Calculated properties

| formula | case | method | remark | reaction energy with the products still adsorbed, referenced to the separated reactants [eV] | ΔE_rxn (separated reactants → separated products) [eV] | by-product desorption energy [eV] |
|---|---|---|---|---|---|---|
| methylated amorphous SiO2 (a model of SiOCH), with 2.8 Si-CH3 and 1.4 OH per nm² | reaction OH* + triazole → C2H2N3* + H2O (triazole = 1,2,4-triazole), 1.45 nm² cell | rev-vdW-DF2//r²SCAN+rVV10 | not checked against measurements; one patch of a glass that a learned potential made; the slab may have a lower form | 0.27 | 0.41 | 0.14 |